tetragonal Ag3AuHf2 in P4mm by r2SCAN meta-GGA => DOS(EF) (with SOC) 0.31 per eV per atom
tetragonal CrIr5Rh2 in I4/mmm by r2SCAN meta-GGA => plasma frequency 7.09 eV, Fermi velocity vF (rms) 5.45 ×10⁵ m/s, resistivity–mean free path product (ρλ) 5.91 ×10⁻¹⁶ Ω m², smallest intraband plasma frequency 6.14 eV, Drude plasma energy (maximum over directions) 7.52 eV, ρ0λ along the best axis 5.28 ×10⁻¹⁶ Ω m²
Tl4Pm3HoS8 in R-3m by r2SCAN+rVV10 => enthalpy of formation -1.70 eV per atom
monoclinic LaPt2Zn3 in C2/m by r2SCAN meta-GGA => Zn 3d orbital occupancy per atom 10, occupied Zn 3d band center relative to the Fermi level -7.49 eV
monoclinic LaNa2NpS4 in P2/m by r2SCAN meta-GGA => enthalpy of formation -2.03 eV per atom
orthorhombic EuH8La2 in Immm by r2SCAN+U => average europium spin moment with its induced spin polarisation included 6.99 μ_B
tetragonal GeMnMo in I4/mmm by r2SCAN meta-GGA => Vzz at the Mo nucleus -8.98 ×10²¹ V/m², ηQ(Mo) 0.00, Mo quadrupolar coupling constant CQ (absolute value) 4.78 MHz, maximum molybdenum nuclear quadrupole resonance (NQR) frequency 1.43 MHz, Vzz at the Mn nucleus -4.00 ×10²¹ V/m², ηQ(Mn) 0.86
orthorhombic BeO4Zn3 in Pmn2_1 by r2SCAN meta-GGA => average Zn Bader charge 1.28 e, average Be Bader charge 1.76 e, average O Bader charge -1.40 e
monoclinic AmCe5P6 in C2/m by r2SCAN+rVV10 => average volume per atom 25.2 Å³/atom
orthorhombic Ca6InPd5 in Immm by r2SCAN meta-GGA => average volume per atom 22.6 Å³/atom
tetragonal AlNiPtZn in P4mm by r2SCAN meta-GGA => CIELAB lightness L* 76, color coordinate a* 2, b* coordinate in CIELAB colour space 9, CIE 1976 a,b chroma 9
monoclinic Ba3MgSn3 in C2/m by r2SCAN meta-GGA => shortest Mg–Sn distance 3.00 Å, shortest Sn–Sn distance 3.00 Å, shortest Ba–Sn distance 3.60 Å
monoclinic AgPd4S in C2/c by r2SCAN meta-GGA => real part ε1 of the complex permittivity for 633 nm light -0.28, imaginary part of the relative permittivity at 633 nm 19
KSbClF3 in Pbca by r2SCAN meta-GGA => electron effective mass for density of states calculations 9.2 m0, effective density of states in the conduction band at 300 K 7e+20 cm^-3, CB1–CB2 separation 0.00 eV, hole mass 12 m0, hole DOS mass mdh 16 m0, effective density of states at the valence band edge at 300 K 1.5e+21 cm^-3
La6PuO12 in R-3 by r2SCAN meta-GGA => average volume per atom 16.6 Å³/atom
Ti6C2O3N in C2/m by r2SCAN meta-GGA => shortest Ti–C distance 2.07 Å, shortest Ti–N distance 2.09 Å, shortest Ti–O distance 2.20 Å
tetragonal Ge3PPt4Sr2 in P-4m2 by r2SCAN meta-GGA => mean Bader basin volume V_Bader of Sr 17.4 Å^3, mean Bader basin volume V_Bader of Pt 23.3 Å^3, mean Bader basin volume V_Bader of Ge 16.3 Å^3, mean Bader basin volume V_Bader of P 17.2 Å^3
tetragonal Ga2Hf2Ta in P4/mbm by r2SCAN meta-GGA => average volume per atom 18.2 Å³/atom
monoclinic Ce2N6NbRe in P2_1/c by r2SCAN meta-GGA => Re 5d orbital occupancy per atom 4.3, occupied Re 5d band center relative to the Fermi level -5.08 eV, N 2p orbital occupancy per atom 3.9, occupied N 2p band center relative to the Fermi level -3.83 eV
monoclinic CH6N2OS in P2_1/c by r2SCAN+rVV10 => energy separation between the two highest valence bands 0.00 eV
monoclinic GeS5Y2 in P2_1/c by r2SCAN meta-GGA => electron effective mass m* 1.10 m0
SrAu2ZnIn in I-4m2 by r2SCAN meta-GGA => mean Bader basin volume V_Bader of Sr 19.5 Å^3, mean Bader basin volume V_Bader of Au 28.8 Å^3, mean Bader basin volume V_Bader of Zn 17.1 Å^3, mean Bader basin volume V_Bader of In 21.4 Å^3
tetragonal Al4Ga2PtY in P4/mmm by r2SCAN meta-GGA => Ga 4p orbital occupancy per atom 2.5, occupied Ga 4p band center relative to the Fermi level -3.47 eV, Al 3p orbital occupancy per atom 2.1, occupied Al 3p band center relative to the Fermi level -4.21 eV
tetragonal O5P2 in P4_12_12 by r2SCAN shifted to the HSE06 gap => index of refraction at 589 nm for light polarized perpendicular to the c-axis 1.69, refractive index along the c axis at 589 nm 1.68; vs measured: O5P2 (S form): refractive index = 1.624 (single crystal, at 589 nm, along c); O5P2 (phase not stated): refractive index = 1.469 (at 589 nm, in the basal plane)